Computed values

With rev-vdW-DF2, we obtain for CH2CN* dissociation to CH2* + CN* on NiSi2(111)-Si a C···C distance in the TS, breaking bond of 2.45 Å, a ν_imag of the transition state (magnitude, slab frozen) of 102 cm^-1, a total net Bader charge of the adsorbed species in the TS geometry of -2.09 e and a change in forward activation energy on including zero-point energy of -0.07 eV. With rev-vdW-DF2, we obtain for CCHCHCC* dissociation into CHCC* and CHC* on Ru(10-15) a C···C distance in the TS, breaking bond of 2.06 Å, a ν_imag of the transition state (magnitude, slab frozen) of 445 cm^-1, a total net Bader charge of the adsorbed species in the TS geometry of -1.47 e and a change in forward activation energy on including zero-point energy of -0.10 eV. Calculations on cyclo[C(CC)CCCHCHCH]* → CCHCHCHC(C)CC* on Mo(321) with rev-vdW-DF2 yield a C···C distance in the TS, breaking bond of 2.07 Å, a ν_imag of the transition state (magnitude, slab frozen) of 355 cm^-1, a total net Bader charge of the adsorbed species in the TS geometry of -3.12 e and a change in forward activation energy on including zero-point energy of -0.11 eV. Calculations on the reaction star-C4* → CCC* + C* on Si-terminated C54-TiSi2(111) (star-C4: three bare carbon atoms around a fourth) with rev-vdW-DF2 (remark: the surface itself rearranges) yield a C···C distance in the TS, breaking bond of 2.12 Å, a ν_imag of the transition state (magnitude, slab frozen) of 381 cm^-1, a total net Bader charge of the adsorbed species in the TS geometry of -4.66 e and a change in forward activation energy on including zero-point energy of -0.05 eV. Calculations on the reaction CHCC* → CH* + C2* on Al/Rh-terminated RhAl(110) with rev-vdW-DF2 yield a C···C distance in the TS, breaking bond of 2.03 Å, a ν_imag of the transition state (magnitude, slab frozen) of 447 cm^-1, a total net Bader charge of the adsorbed species in the TS geometry of -1.72 e and a change in forward activation energy on including zero-point energy of -0.07 eV. With rev-vdW-DF2, we obtain for the elementary step CH3CC* + * → CH3C* + C* on Rh(111) a C···C distance in the TS, breaking bond of 2.32 Å, a ν_imag of the transition state (magnitude, slab frozen) of 147 cm^-1, a total net Bader charge of the adsorbed species in the TS geometry of -0.44 e and a change in forward activation energy on including zero-point energy of -0.04 eV. With rev-vdW-DF2, we obtain for the CHCHCCH* fragmentation step giving CHCHC* + CH* on a θ-CuAl2(001) slab terminated by Al a C···C distance in the TS, breaking bond of 2.12 Å, a ν_imag of the transition state (magnitude, slab frozen) of 246 cm^-1, a total net Bader charge of the adsorbed species in the TS geometry of -3.91 e and a change in forward activation energy on including zero-point energy of -0.08 eV. With rev-vdW-DF2, we obtain for the reaction CHCHCHCHC* → CHCHCHCH* + C* on the Si-terminated tetragonal MoSi2(112) surface (remark: the barrier may be too low, as DFT didn't follow the whole path; the saddle is mainly another motion than the bond's breaking) a C···C distance in the TS, breaking bond of 2.89 Å, a ν_imag of the transition state (magnitude, slab frozen) of 63 cm^-1, a total net Bader charge of the adsorbed species in the TS geometry of -3.50 e and a change in forward activation energy on including zero-point energy of -0.07 eV. With rev-vdW-DF2, we obtain for the reaction chain-C6* → CCCCC* + C* on Si-terminated IrSi(011) (axes b < a < c) (chain-C6: a chain of bare carbon atoms) a C···C distance in the TS, breaking bond of 2.38 Å, a ν_imag of the transition state (magnitude, slab frozen) of 260 cm^-1, a total net Bader charge of the adsorbed species in the TS geometry of -2.79 e and a change in forward activation energy on including zero-point energy of -0.09 eV. With rev-vdW-DF2, we obtain for the reaction CHCHCCCHCHC* → CCHCHC* + CHCHC* on Ir(211) a C···C distance in the TS, breaking bond of 1.97 Å, a ν_imag of the transition state (magnitude, slab frozen) of 556 cm^-1, a total net Bader charge of the adsorbed species in the TS geometry of -1.06 e and a change in forward activation energy on including zero-point energy of -0.09 eV. Calculations on the reaction CH3CH* → CH3* + CH* on Pt(111) with rev-vdW-DF2 yield a C···C distance in the TS, breaking bond of 1.89 Å, a ν_imag of the transition state (magnitude, slab frozen) of 482 cm^-1, a total net Bader charge of the adsorbed species in the TS geometry of -0.06 e and a change in forward activation energy on including zero-point energy of -0.07 eV. With rev-vdW-DF2, we obtain for the reaction CHC* → CH* + C* on Si-terminated TiSi(210) (axes b < c < a) (remark: the surface itself rearranges) a C···C distance in the TS, breaking bond of 2.27 Å, a ν_imag of the transition state (magnitude, slab frozen) of 223 cm^-1, a total net Bader charge of the adsorbed species in the TS geometry of -3.16 e and a change in forward activation energy on including zero-point energy of -0.11 eV. With rev-vdW-DF2, we obtain for CHCHCHCHCHCHCC* dissociation into CHCHCHCC* and CHCHCH* on Cu(111) a C···C distance in the TS, breaking bond of 2.30 Å, a ν_imag of the transition state (magnitude, slab frozen) of 197 cm^-1, a total net Bader charge of the adsorbed species in the TS geometry of -1.52 e and a change in forward activation energy on including zero-point energy of -0.09 eV. Calculations on CH2CCCCH2* dissociation into CH2CC* + CH2C* on ScSi(010) with a mixed Sc/Si termination (c < a < b) with rev-vdW-DF2 yield a C···C distance in the TS, breaking bond of 2.11 Å, a ν_imag of the transition state (magnitude, slab frozen) of 292 cm^-1, a total net Bader charge of the adsorbed species in the TS geometry of -2.79 e and a change in forward activation energy on including zero-point energy of -0.08 eV. Calculations on *CCC → *C2 + *C on δ-Ni2Si(100) (Ni-terminated, cell axes b < a < c) with rev-vdW-DF2 (remark: the surface itself rearranges) yield a C···C distance in the TS, breaking bond of 2.04 Å, a ν_imag of the transition state (magnitude, slab frozen) of 114 cm^-1, a total net Bader charge of the adsorbed species in the TS geometry of -2.07 e and a change in forward activation energy on including zero-point energy of -0.05 eV. With rev-vdW-DF2, we obtain for the reaction CCHCHCCC* → CCHCHC* + C2* on Al/Ir-terminated IrAl(110) a C···C distance in the TS, breaking bond of 1.89 Å, a ν_imag of the transition state (magnitude, slab frozen) of 368 cm^-1, a total net Bader charge of the adsorbed species in the TS geometry of -2.37 e and a change in forward activation energy on including zero-point energy of -0.08 eV. With rev-vdW-DF2, we obtain for CH3C(C)NCCH* → CH3C(C)NC* + CH* on Co/Si-terminated CoSi(100) a C···C distance in the TS, breaking bond of 1.98 Å, a ν_imag of the transition state (magnitude, slab frozen) of 457 cm^-1, a total net Bader charge of the adsorbed species in the TS geometry of -2.82 e and a change in forward activation energy on including zero-point energy of -0.07 eV. Calculations on CH2CH* dissociation into CH2* and CH* on Co(0001) with rev-vdW-DF2 yield a C···C distance in the TS, breaking bond of 1.92 Å, a ν_imag of the transition state (magnitude, slab frozen) of 505 cm^-1, a total net Bader charge of the adsorbed species in the TS geometry of -0.78 e and a change in forward activation energy on including zero-point energy of -0.09 eV. With rev-vdW-DF2, we obtain for the reaction (Cp)* → CHCHCHCHCH* on Ni/Si-terminated NiSi(111) a C···C distance in the TS, breaking bond of 2.28 Å, a ν_imag of the transition state (magnitude, slab frozen) of 275 cm^-1, a total net Bader charge of the adsorbed species in the TS geometry of -2.18 e and a change in forward activation energy on including zero-point energy of -0.09 eV. Calculations on conversion of adsorbed cyclo[CCCHCHCH] to adsorbed CCHCHCHC on NiAl(110) terminated by both Al and Ni with rev-vdW-DF2 yield a C···C distance in the TS, breaking bond of 2.06 Å, a ν_imag of the transition state (magnitude, slab frozen) of 249 cm^-1, a total net Bader charge of the adsorbed species in the TS geometry of -1.95 e and a change in forward activation energy on including zero-point energy of -0.06 eV. With rev-vdW-DF2, we obtain for cyclo[CCCH2CCHCHCHCH](ad) → CH2CCHCHCHCHCC(ad) on PtSi(011) (Si-terminated, axes b < a < c) a C···C distance in the TS, breaking bond of 2.19 Å, a ν_imag of the transition state (magnitude, slab frozen) of 316 cm^-1, a total net Bader charge of the adsorbed species in the TS geometry of -1.34 e and a change in forward activation energy on including zero-point energy of -0.05 eV. With rev-vdW-DF2, we obtain for the reaction CHCHC* → CHC* + CH* on Al-terminated RuAl(100) a C···C distance in the TS, breaking bond of 2.24 Å, a ν_imag of the transition state (magnitude, slab frozen) of 297 cm^-1, a total net Bader charge of the adsorbed species in the TS geometry of -3.40 e and a change in forward activation energy on including zero-point energy of -0.15 eV. Calculations on the reaction C2* → 2 C* on W(110) with rev-vdW-DF2 yield a C···C distance in the TS, breaking bond of 2.04 Å, a ν_imag of the transition state (magnitude, slab frozen) of 431 cm^-1, a total net Bader charge of the adsorbed species in the TS geometry of -1.94 e and a change in forward activation energy on including zero-point energy of -0.08 eV. Calculations on the reaction star-C4* → CCC* + C* on Ru/Si-terminated CsCl-type RuSi(110) (star-C4: three bare carbon atoms around a fourth) with rev-vdW-DF2 yield a C···C distance in the TS, breaking bond of 2.22 Å, a ν_imag of the transition state (magnitude, slab frozen) of 416 cm^-1, a total net Bader charge of the adsorbed species in the TS geometry of -3.60 e and a change in forward activation energy on including zero-point energy of -0.08 eV.